DFT results

Task: estimate the r2SCAN+rVV10 result for the reaction O-H* + GeF4 → O-GeF3* + HF (first ligand exchange) on hydroxylated α-Al2O3(0001) slab carrying 15.3 bridging OH groups per square nanometre (slab area 1.37 nm² per cell).
Answer: shift in the cell's dipole toward the vacuum after the step and purge of any gaseous product, referenced to the pre-step surface -0.65 e Å